First-principles data

r2SCAN predicts that Ir interstitial in a-ZrSiO4 (charge +2, mean over cells' lowest sites) (remark: a learned potential made the glass) has a QB(Ir) of 1.04 e and a total magnetization of 1 Bohr magnetons.

PBEsol predicts that Sn-substituted perovskite SrZrO3 (6 Sn on Zr sites per 8 formula units) (one quasi-random cell, stress-free, space group P21/m, pseudocubic axes a ≤ b ≤ c, single domain at 0 K and fixed strain) (remark: the same calculation in r2SCAN+rVV10 missed its lab check) has a lowest principal value of the static dielectric constant κ of 17.9, an intermediate principal component of the diagonalized static dielectric tensor of 20.4 and a maximum principal static relative permittivity of 21.5.

HSE06+D3(BJ)//r2SCAN+rVV10 predicts that a single Ru adatom on monolayer WS2 under 3% of biaxial tension (remark: the same calculation in r2SCAN+rVV10 missed its lab check on metal adatoms) has an Ead, free-atom reference (negative for exothermic adsorption) of -2.590 eV.

r2SCAN ΔSCF on r2SCAN+rVV10 geometries predicts that a C atom (in C12H10Co2O6; bonded to O and Co; one of 4 alike) of reacted dicobalt hexacarbonyl tert-butylacetylene (rearranged) on clean m-HfO2(-111) (coverage 0.76 per nm²) (remark: not checked against measurements; other products may be lower) has an initial-state part of the C 1s shift (relative to C bonded to O and Co in gaseous CCTBA, a mean over 6 such atoms) of 0.99 eV.

rev-vdW-DF2//r2SCAN+rVV10 gives the reaction GaCl(g) → GaCl* (adsorption of a growth species) on clean InAs(001)-(2×4)β2 (2.96 nm² cell) (remark: not checked against measurements) an energy of the adsorbed system relative to the separated surface and adsorbate of -1.12 eV.

HSE06 predicts that a technetium atom occupying a gallium lattice site in beta-Ga$_2$O$_3$ (charge +1, spin 3/2, on the Ga site with 6 O at a mean 2.00 Å, about Cs symmetry, nucleus: Ga with 6 O at 1.91 to 2.13 Å, 3.14 Å from the atom with the most spin, mean of 2 alike) has a ⁶⁹Ga quadrupolar coupling constant CQ of 11.7 MHz, a nuclear quadrupole coupling asymmetry η of 0.54, a local spin population from Voronoi analysis of 0.006 electrons, a s-orbital spin population in the atom's PAW sphere of 0.004 electrons and a spin-up minus spin-down p occupation in the atom's PAW sphere of 0.003 electrons.

LAK on r2SCAN geometries gives an O atom (bonded to 2 In and 1 Ga; 3.75 Å from the defect) at interstitial H (charge -1; as H on metal; nearest metals In at 2.0 Å, In at 2.1 Å, In at 2.1 Å, In at 2.4 Å and In at 4.0 Å) in amorphous oxide of In and Ga in the atomic ratio 3:1 (remark: such values missed their lab check; a learned potential made the glass; usually not the lowest form at this charge) a C_Q (e²qQ/h) of ¹⁷O of 5.05 MHz.

RPBE predicts that boundary diffusion of Ru along the Σ5 (001) TGB in face-centered cubic Rh (remark: the same calculation in r2SCAN missed its lab check; may depend on the cell's width) has an activation energy for migration of the Ru interstitial or interstitialcy along [310] of 0.51 eV and an activation energy for migration of the Ru interstitial or interstitialcy along [-130] of 0.51 eV.